DFT results

PBEsol0 run on Cd4Hg2SeS5 (P3m1, no. 156) (remark: doubtful: it includes the strain energy of another functional's geometry) finished: energy of mixing from Cd2HgS3 and Cd2HgSe3 in the P3m1 structure = 8.220 meV/atom
DFT-PBEsol run on NaLiTaNbO6 (R3, no. 146) finished: elastic Debye temperature = 379.0 K
PBE+D3(BJ) run on Mo4SSe7 (P3m1), Nb substituting for Mo (site 4 of 4), 25% Nb finished: lattice constant a = 3.292 Å, lattice constant c = 25.14 Å, mean distance from the doped site to its 6 nearest neighbours = 2.569 Å, change in volume per atom = 1.601 %
HSE06@PBE run on In3Se2S (Cm) finished: computed band gap = 1.19 eV
DFT-PBE run on chromium (Im-3m, no. 229), (110) face, t_film = 10.1 Å (remark: doubtful) finished: mean distance to the nearest neighbour = 2.407 Å, distance between the film's outermost nuclei = 7.899 Å, shortest distance between two atoms = 2.393 Å
DFT-r2SCAN run on AlB2P2As (P3m1), (11-20) surface, 6.7 Å film (remark: doubtful: it includes the strain energy of another functional's geometry) finished: surface energy = 0.69 J/m2
DFT-PBE run on ScAlN2 (P-6m2), (11-20) surface, 3.5 Å film finished: electron affinity = 2.43 eV
DFT-PBE run on Sc2AlInN4 (Pmm2) finished: computed band gap = 1.27 eV
DFT-HSE06 run on Nb2TiVO8 (Cm) finished: largest spin moment on one atom = 1.366 μB
DFT-PBEsol run on Si2CGe (P3m1, no. 156), (11-20) face, t_film = 3.5 Å finished: mean distance to the nearest neighbour = 1.930 Å, distance between the film's outermost nuclei = 2.709 Å, shortest distance between two atoms = 1.791 Å
DFT (LDA) run on tetragonal tungsten trioxide (P4/ncc, no. 130) (remark: doubtful: it includes the strain energy of another functional's geometry) finished: formation energy = -2.51 eV/atom; vs observed: WO3 (monoclinic, P21/c): formation enthalpy = -842.7 kJ/mol (298 K)
AM05 run on α-tungsten disilicide, neutral silicon antisite on the tungsten site (Si_W), supercell of 27 atoms, under tungsten-rich conditions (remark: doubtful: it includes the strain energy of another functional's geometry) finished: formation energy = 5.26 eV
DFT-PBE run on beta-BaZn2As2, (101) face, t_film = 7.8 Å finished: computed smallest direct gap = 0.985 eV
DFT-r2SCAN run on WMoO6 (Pm, no. 6) finished: computed band gap = 1.72 eV
DFT-PBEsol run on Cd2Mn3Te5 (Cm, no. 8) (remark: not the ground state) finished: largest spin moment on one atom = 4.309 μB
DFT-PBE run on TiCoCu2 (Pmmm) finished: net magnetic moment = 0.11 μB/atom
r2SCAN+D3(BJ) run on indium antimonide (Pmmn, no. 59), (010) face, t_film = 9.1 Å (remark: doubtful: it includes the strain energy of another functional's geometry) finished: surface energy = 0.54 J/m2
DFT-PBE run on Li4MgHg3 (Im-3m, no. 229) finished: density of states within about 0.4 eV of the Fermi level = 0.349 states/eV per atom, shear modulus (Hill average) = 16.36 GPa, Young's modulus (Hill average) = 41.72 GPa, highest zone-centre vibration of the computed cell = 361.2 cm⁻¹, energy of mixing from LiHg and LiMg in the Pm-3m structure = -12.08 meV/atom, Poisson's ratio (Hill average) = 0.275
MACE-MPA-0 (machine-learned potential) run on rock salt scandium nitride (Fm-3m, no. 225), (001) face, t_film = 15.8 Å finished: surface energy = 1.39 J/m2
DFT-PBE run on Cu3VSe3S (R3m, no. 160) finished: volume = 21.9 Å³/atom
DFT-r2SCAN run on tetragonal YC2 (I4/mmm), (100) surface, 5.4 Å film finished: surface energy = 1.37 J/m2
PET-OMat-S (machine-learned potential) run on Mg4Zn3CdTe8 (R3m) finished: shear modulus (Hill average) = 14.48 GPa, Young's modulus (Hill average) = 38.29 GPa, elastic constant C11 = 58.68 GPa, elastic constant C12 = 26.24 GPa, elastic constant C13 = 22.25 GPa, elastic constant C33 = 64.10 GPa
PBE+rVV10L run on In2AlGaS2Se2 (Pm) (remark: doubtful: it includes the strain energy of another functional's geometry) finished: formation energy = -0.59 eV/atom
PBE+D3 run on Al3GaSb2As2 (Fmm2, no. 42), substitutional germanium on the gallium site (Ge_Ga), 1-in-4 replacement finished: computed gap between filled and empty levels = 0.000 eV